{"compound": "Mg2Zr2Zn", "system": "film, in (001) orientation,, thickness ≈ 10 Å, indices referred to the ordered cell", "method": "HISS+SOC", "E_vac − E_F [eV]": 2.77}
{"compound": "Mg2Ga", "space_group": "No. 194", "system": "Ca_{Mg}, 1/36 substitution", "method": "r2SCAN+D3(BJ)-ATM", "substitution energy [eV]": -1.06}
{"compound": "SrMg2Ag4", "space_group": "No. 139", "method": "PBEsol", "E_f [eV atom⁻¹]": -0.24}
{"compound": "ZrBi", "space_group": "No. 198", "method": "PET-OMAD-S (machine-learned potential)", "v_L (polycrystal) [km s⁻¹]": 3.754, "v_t (polycrystal) [km s⁻¹]": 1.996, "elastic-constant Debye temperature T_D [K]": 230.9}